First-principles data

According to r2SCAN+rVV10, amorphous aluminum lanthanum magnesium oxynitride (Al0.55La0.23Mg0.22O1.249N0.094) (remark: a learned potential made the glass) has a harmonic phonon specific heat at 500 K of 0.689 J/g·K and a harmonic phonon specific heat at 600 K of 0.718 J/g·K.
At the HSE06 hybrid DFT level, substitutional vanadium on the Te site in amorphous tellurium-oxygen (33.3 at.% Te and 66.7 at.% O) (remark: this method failed its lab check; a learned potential made the glass) shows a standard deviation of the (+1/0) charge transition level above the VBM across sites of 0.47 eV and a standard deviation of the (0/-1) charge transition level above the VBM across sites of 0.25 eV.
At the r2SCAN with HSE06's shift level, amorphous In0.59Si0.27Ga0.14Ox (remark: a learned potential made the glass) shows an index of refraction at 633 nm of 1.898.
At the r2SCAN with HSE06's shift level, amorphous Se0.94Ga0.06 (remark: a learned potential made the glass; this method failed a lab check: Tauc gap, between like materials) shows a theoretical Tauc gap energy E_T of 1.422 eV.
At the r2SCAN+rVV10 level, amorphous Ge0.37Te0.3S0.19Se0.14 (remark: a learned potential made the glass) shows a harmonic phonon specific heat at 500 K of 0.296 J/g·K and a harmonic phonon specific heat at 600 K of 0.298 J/g·K.
At the r2SCAN+rVV10 level, amorphous Te0.5Se0.29Ge0.21 (remark: a learned potential made the glass; this method failed its lab check; its conductivities tend to be low) shows a κ_AF at room temperature of 0.126 W/(m K) and a thermal diffusivity α at room temperature of 0.107 mm²/s.
At the r2SCAN meta-GGA level, the point defect C_i in amorphous aluminum-oxygen (40 at.% Al and 60 at.% O) (mean over sites) (remark: the same calculation in HSE06 failed its lab check; a learned potential made the glass) shows a trap level E_t − E_v (+3/+2) of -0.36 eV, a trap level E_t − E_v (+2/+1) of 2.62 eV, a trap level E_t − E_v (+1/0) of 2.15 eV, a trap level E_t − E_v (0/-1) of 2.98 eV, a trap level E_t − E_v (-1/-2) of 3.44 eV and a trap level E_t − E_v (-2/-3) of 3.48 eV.
According to r2SCAN+rVV10, amorphous Zn0.67Ge0.25In0.08Ox (remark: a learned potential made the glass; this method failed its lab check; its conductivities tend to be low) has a κ_AF at room temperature of 0.703 W/(m K) and a thermal diffusivity α at room temperature of 0.279 mm²/s.